Computed values

monoclinic HgAu2GeS2Se2 in C2 by r2SCAN+rVV10 => theoretical band gap 1.41 eV
rhombohedral BeK4P2 in R-3m by r2SCAN+D3(BJ)-ATM => highest zone-centre vibration of the computed cell 883.0 cm⁻¹
hexagonal Sn3Pt2Sc3 in P-62m by AM05 => density of states within about 0.2 eV of the Fermi level 0.480 states/eV per atom
orthorhombic ordered Mg0.5Cd0.5B2 in Pmmm by HSE06 => volume 10.3 Å³ per atom
In4Al2NSbAs4 in Pm, +1.5% uniaxial strain along [100], other dimensions held by LDA => energy relative to the unstrained cell 1.901 meV/atom, uniaxial stress, positive in tension 1.660 GPa
orthorhombic ordered Sn0.5Ge0.4Si0.1 in Imm2, at 6 GPa by SG4 => theoretical band gap 0.00 eV
orthorhombic Ag3AuLa2 in Pmm2, at 1 GPa by PET-OMat-S (machine-learned potential) (remark: without LO-TO splitting) => highest zone-center phonon frequency 160 cm⁻¹
cubic Bi2Pd in Pa-3 by PBEsol => density of states within about 0.4 eV of the Fermi level 0.474 states/eV per atom
monoclinic Sn3Ge3Se2Te4 in Cm, at 4.5 GPa by r2SCAN+rVV10 => volume 25.6 Å³ per atom
MgAs2 in I4122, +5.4% shear strain between [110] and [001] by HSE06 => theoretical smallest direct gap 1.473 eV
hexagonal Al3AuAg2Zr3 in P-62m by r²SCAN => volume 18.6 Å³ per atom
hexagonal Al2Ni3Ca in P6/mmm by PBEsol => density of states within about 0.4 eV of the Fermi level 0.465 states/eV per atom
tetragonal AlHg2AgTe4 in I-42m, at 3 GPa by LDA => theoretical band gap 0.21 eV
rhombohedral YCsSeTe in R3m by PBEsol (remark: without LO-TO splitting) => highest zone-center phonon frequency 191 cm⁻¹
triclinic BiTlK2I4Br2 in P1 by PBEsol => mean electron effective mass 0.47 electron masses
tetragonal Zn2LiRu in P4/mmm by HSE06 => bulk modulus 121 GPa
trigonal Ge2SnS2Se in P3m1 by r²SCAN (remark: doubtful: it relaxed to a cell whose proportions differ from the given one's by over 8%) => elastic Debye temperature 213.7 K
monoclinic ordered CdS0.75Te0.25 in Cm by HSE06 (remark: without LO-TO splitting) => highest zone-center phonon frequency 278 cm⁻¹
trigonal TiNaKF6 in P312 by WC => formation energy -3.23 eV per atom
orthorhombic In2Rh in Cmc21, -3% uniaxial strain along [001] by MS-B86bl => density of states within about 0.2 eV of the Fermi level 0.425 states/eV per atom
LiZrPtIn in F-43m, +2% biaxial strain in the (001) plane by r²SCAN => volume 17.6 Å³ per atom
monoclinic Zn2HgCd3Te6 in Cm, +1% biaxial strain in the (100) plane by Stillinger-Weber (force field) => volume 32.2 Å³ per atom
tetragonal Al3ZnBa in I-4m2 by r²SCAN => lattice constant a 4.522 Å, lattice constant c 11.31 Å, density 4.072 g/cm³, mean distance to the nearest neighbour 2.849 Å
HfSSe in P3m1, at 2 GPa by HSE06+D3(BJ) => volume 21.3 Å³ per atom
tetragonal AgPN2 in I-42d by PET-OMat-S (machine-learned potential) (remark: without LO-TO splitting) => highest zone-center phonon frequency 1040 cm⁻¹
SiSn in P3m1, +2.4% biaxial strain in the (10-10) plane by GFN1-xTB (tight binding) => energy relative to the unstrained cell 8.747 meV/atom, mean in-plane stress, positive in tension 2.228 GPa
CsCl-type RhIn in Pm-3m, -1.6% biaxial strain in the (110) plane by HSE06 => density of states within about 0.2 eV of the Fermi level 0.421 states/eV per atom, mean Fermi velocity 5.234 10⁵ m/s, energy relative to the unstrained cell 7.617 meV/atom, mean in-plane stress, positive in tension -4.660 GPa
WRu2Ni in P4/mmm, +2% uniaxial strain along [001] by r2SCAN-L => density of states within about 0.2 eV of the Fermi level 0.641 states/eV per atom, mean Fermi velocity 4.296 10⁵ m/s, energy relative to the unstrained cell 3.486 meV/atom, uniaxial stress, positive in tension 4.527 GPa
rhombohedral ZnSiN2 in R3m by MACE-MPA-0 (machine-learned potential) => formation energy -0.54 eV per atom
trigonal Al2InN3 in P-3m1, +0.8% uniaxial strain along [11-20] by HSE06 => theoretical smallest direct gap 4.162 eV
monoclinic ordered SnS0.5Te0.5Se in Cm by r2SCAN+D3(BJ) => lowest optical phonon at the zone centre (negative if imaginary) 48.70 cm⁻¹
tetragonal NiZrSi in I4/mmm by PBEsol+DMFT => largest lasting moment of a d shell in the paramagnet 0.096 μB, largest instantaneous moment of a d shell 1.014 μB, mass enhancement of the quasiparticles 1.220